First-principles data

Formula & Symmetry & System & Functional & Remark & Result \\
\hline
ordered Hf$_{0.5}$Zr$_{0.5}$O$_2$ & P2$_1$, No. 4 & Ar$_{i}$ defect, alloy with an ordered atomic arrangement & r²SCAN & the guest may have taken a host atom's site & Bader charge of the Ar atom in charge state +2 -0.03 e \\
Al7BN8 & Cm & interstitial Ar, an ordered alloy & r²SCAN & - & Bader charge of the Ar atom in charge state 0 -0.20 e; Bader charge of the Ar atom in charge state -1 -0.16 e; Bader charge of the Ar atom in charge state -2 -0.18 e \\